Calculated properties

Calculations on the reaction Mo(CO)6 → Mo(CO)5* + CO on TiN(111):NH (one NH in each N site of the next layer to grow) (0.93 nm² cell, gas at 10 Pa) with transition-state theory on rev-vdW-DF2//r²SCAN+rVV10 (remark: this method missed its lab check on sticking probabilities; a lower path may exist) yield a Arrhenius activation energy of the reaction from the adsorbed state (250 °C) of 1.28 eV, a log10 of the rate constant of the reaction from the adsorbed state in s⁻¹ (250 °C) of 1.2, a log10 of the reverse rate constant in s⁻¹ (250 °C) of 8.0 and a log10 of the reaction probability per collision (250 °C) of -12.5.
With transition-state theory on rev-vdW-DF2//r²SCAN+rVV10, we obtain for the reaction [C3H7O]* + Hf(NMe2)4 → NMe2* + [C3H7O]Hf(NMe2)3 (Hf(NMe2)4 = tetrakis(dimethylamido)hafnium) at a full inhibitor layer of isopropanol (bound by iPrOH + OH* → C3H7O* + H2O; 5.0 per nm²) on amorphous HfO2 with 6.7 OH per nm² (1.19 nm² cell, gas at 10 Pa) (remark: not checked against measurements; from a constrained structure, not a true saddle; one patch of a glass that a learned potential made; the top may be a constrained point on the way into the layer; with estimated vibrations) a Arrhenius activation energy of the reaction from the adsorbed state (250 °C) of 2.69 eV, a log10 of the rate constant of the reaction from the adsorbed state in s⁻¹ (250 °C) of -18.4, a log10 of the reverse rate constant in s⁻¹ (250 °C) of -6.1 and a log10 of the reaction probability per collision (250 °C) of -32.5.
Calculations on the reaction [C4H9S]* + AlHMe2 → Me* + [C4H9S]AlHMe (AlHMe2 = hydridodimethylaluminium) at a full inhibitor layer of butanethiol (bound by BuSH → C4H9S* + ½ H2; 6.1 per nm²) on clean Cu(111) surface (1.48 nm² cell, gas at 10 Pa) with transition-state theory on r²SCAN+rVV10 (remark: not checked against measurements; from a constrained structure, not a true saddle; the top may be a constrained point on the way into the layer; with estimated vibrations) yield a Arrhenius activation energy of the reaction from the adsorbed state (250 °C) of 1.81 eV, a log10 of the prefactor of the reaction from the adsorbed state in s⁻¹ (250 °C) of 12.7, a log10 of the rate constant of the reaction from the adsorbed state in s⁻¹ (250 °C) of -4.7 and a log10 of the reaction probability per collision (250 °C) of -18.6.
Calculations on the reaction Ru(EtCp)2 → C14H17Ru* + H* (by C-H scission; Ru(EtCp)2 = bis(ethylcyclopentadienyl)ruthenium) at a full inhibitor layer of (3-aminopropyl)triethoxysilane (bound by APTES → SiC9H22NO3* + ½ H2; 1.3 per nm²), less one molecule per cell, on clean Ru(0001) surface (1.57 nm² cell, gas at 10 Pa) with transition-state theory on rev-vdW-DF2//r²SCAN+rVV10 (remark: not checked against measurements; a higher saddle may lie on the way; with estimated vibrations) yield a Arrhenius activation energy of the reaction from the adsorbed state (250 °C) of 0.23 eV, a log10 of the rate constant of the reaction from the adsorbed state in s⁻¹ (250 °C) of 10.9, a log10 of the reverse rate constant in s⁻¹ (250 °C) of 7.7 and a log10 of the reaction probability per collision (250 °C) of 0.0.